First-principles data

* F at the asymmetric 31° grain boundary (-5 -3 4)/(-3 2 1) in θ-CuAl2, lowest-energy configuration from the search, coverage 3.63 nm⁻²: DFT-r2SCAN (remark: not checked against measurements; the solute changed the boundary's structure; may depend on the cell's size) segregation energy from its most stable site in bulk CuAl2 (negative if bound) (mean per solute atom) -0.71 eV